According to PET-MAD-S 1.6 (machine-learned potential), BaHMgN (P63mc) has a G_VRH of 35.10 GPa, a Hill-averaged Young's modulus of 85.68 GPa, a C11 of 98.57 GPa, a C12 of 32.38 GPa, a C13 of 30.29 GPa and a C33 of 79.57 GPa. According to MACE-MPA-0 (machine-learned potential), Co2MnNi4Pt (P4/mmm) has a G_VRH of 97.41 GPa, a Hill-averaged Young's modulus of 250.0 GPa, a C11 of 273.7 GPa, a C12 of 157.5 GPa, a C13 of 145.9 GPa and a C33 of 285.0 GPa. According to SevenNet-0 (machine-learned potential), AlCo2Ir2Ti2Zn (P-4m2) has a G_VRH of 34.33 GPa, a Hill-averaged Young's modulus of 97.33 GPa, a C11 of 267.0 GPa, a C12 of 141.4 GPa, a C13 of 187.0 GPa and a C33 of 207.9 GPa. At the SevenNet-l3i5+D3(BJ) (machine-learned potential) level, InSnTe (R-3m) shows a G_VRH of 10.06 GPa, a Hill-averaged Young's modulus of 26.90 GPa, a C11 of 47.59 GPa, a C12 of 22.62 GPa, a C13 of 14.73 GPa and a C33 of 48.34 GPa. According to r2SCAN, CaIn2O6Sn (R-3) has a G_VRH of 57.47 GPa, a Hill-averaged Young's modulus of 145.2 GPa, a C11 of 265.4 GPa, a C12 of 101.5 GPa and a C13 of 44.04 GPa. At the PET-OMat-S (machine-learned potential) level, ordered Hf0.5Ti0.5Zr2Si2 (P4/m) shows a G_VRH of 84.18 GPa, a Hill-averaged Young's modulus of 209.0 GPa, a C11 of 248.4 GPa, a C12 of 67.41 GPa, a C13 of 96.59 GPa and a C33 of 197.2 GPa. At the PET-OMAD-S (machine-learned potential) level, CN2V3W (Imm2) shows a G_VRH of 133.4 GPa, a Hill-averaged Young's modulus of 346.3 GPa, a VRH Poisson's ratio of 0.298, a longitudinal sound velocity v_l (polycrystalline) of 7.122 km s⁻¹, a transverse acoustic velocity v_T in polycrystalline form of 3.820 km s⁻¹ and an elastic-constant Debye temperature T_D of 594.0 K. According to MACE-MPA-0 (machine-learned potential), Co2IrSc (P4/mmm) has a G_VRH of 52.32 GPa, a Hill-averaged Young's modulus of 141.1 GPa, a C11 of 212.1 GPa, a C12 of 154.9 GPa, a C13 of 136.9 GPa and a C33 of 156.7 GPa.